First-principles data

bare Pnma-NiSi(010) (shortest cell edge along b), Cl atom (bonded to Ga, and to Ni of the surface) of intact adsorbed GaCl3, coverage 0.89 per nm²; r²SCAN+rVV10 (remark: the thin slab distorts; the surface is metastable, as it has a lower form; partly dissociated, with a bond stretched by over 18%; at best metastable, as a reacted form is lower); bond length Cl-Ga: 2.30 Å; bond length Cl-Ni (to the surface): 2.34 Å; height above the adsorbate-free surface's top heavy atom: 2.3 Å